Calculated properties

Compound & Space group & System & Theory & Result \\
\hline
(11$\bar{2}$0)-oriented hexagonal FeCo$_{7}$ surface & P$\bar{6}$m2 & 3.7 Å film & PET-OMat-S (machine-learned potential) & surface energy 2.54 J/m2 \\
orthorhombic Li$_{2}$AuSn$_{2}$ & Fddd & Ag on the Au site (Ag$_{Au}$), 1 in 6 & DFT (r2SCAN) & a 6.446 Å; b lattice parameter 6.476 Å; cell length c 19.92 Å; average distance from the dopant site to its 8 nearest neighbors 2.756 Å; ΔV$_{atom}$/V$_{atom}$ 0.188 % \\